Calculated properties

| crystal | space group | system | method | remark | result |
|---|---|---|---|---|---|
| rhombohedral NaBiF₄ | R-3m | - | PBE+D3 | - | harmonic mean of the directional hole effective masses 3.266 m₀ |
| Ga2AlPAs2 | Cm | +2% biaxial strain in the (001) plane | GFN1-xTB (tight binding) | - | cell volume per atom 23 Å³/atom |
| tetragonal KLaMg₂O₄ | P4/mmm | (001)-plane biaxial strain: +1.5% | GGA-PBEsol | - | electron effective mass m* 0.33 m₀ |
| monoclinic MnFeAlAs | P2₁ | - | GGA-PBE | - | N(E) within ~0.2 eV of E_F 0.594 states/eV per atom; degree of spin polarisation around E_F -59.14 %; highest spin moment of any atom 1.984 μ_B |
| CaFe2PAs | I4mm | -2% uniaxial strain along [100] | DFT-LDA | - | N(E) within ~0.2 eV of E_F 0.487 states/eV per atom; E_strain 4.487 meV per atom; uniaxial stress σ (positive in tension) -4.536 GPa |
| monoclinic ordered Ga₀.₂₅Al₀.₇₅N | Pm | (010)-plane biaxial strain: -1% | GGA-PBEsol | - | harmonic mean of the directional hole effective masses 0.665 m₀; E_strain 2.632 meV per atom; average in-plane normal stress (+ tensile, − compressive) -3.947 GPa |
| tetragonal In₂GaAlSb₄ | P-4m2 | (001)-plane biaxial strain: +2.4% | GGA-PBEsol | - | E_strain 7.038 meV per atom; average in-plane normal stress (+ tensile, − compressive) 1.422 GPa |
| rhombohedral NaInO₂ | R-3m | - | PET-OMat-S (machine-learned potential) | doubtful: the cell is unstable against strain in DFT | elastic stiffness coefficient c11 139.5 GPa; elastic stiffness coefficient c12 47.66 GPa; elastic stiffness coefficient c13 32.57 GPa; elastic stiffness coefficient c33 230.5 GPa; elastic stiffness coefficient c44 -10.22 GPa |
| Co5PdNi | Cm | +2% biaxial strain in the (001) plane, other dimensions held | GGA-PBE | - | N(E) within ~0.2 eV of E_F 1.189 states/eV per atom; degree of spin polarisation around E_F -74.23 %; highest spin moment of any atom 1.819 μ_B; average in-plane normal stress (+ tensile, − compressive) 8.040 GPa |
| tetragonal GaInAl₂N₄ | P4/mmm | - | GGA-PBEsol | - | cell volume per atom 10 Å³/atom |
| monoclinic Co₂InSb | P2₁ | +1.5% [001] uniaxial strain | GGA-PBEsol | - | cell volume per atom 15 Å³/atom |
| cubic KLaHfNbO₆ | F-43m | - | GGA-PBEsol | - | cell volume per atom 13 Å³/atom |
| Mg2MnGa3 | Cmcm | - | GGA-PBE | - | ΔE_f -0.2 eV atom⁻¹ |
| tetragonal Ag₂CoAl | P4/mmm | under 6 GPa | rev-vdW-DF2 | - | lowest q = 0 optical phonon frequency ν_opt (minus sign if imaginary) 89.42 1/cm |
| rhombohedral PbZnTe₂ | R-3m | - | r²SCAN+rVV10 | - | N(E) within ~0.2 eV of E_F 0.127 states/eV per atom |
| trigonal Bi₃TeSe₂ | P-3m1 | (0001)-plane biaxial strain: -1.5% | GFN1-xTB (tight binding) | - | cell volume per atom 28 Å³/atom |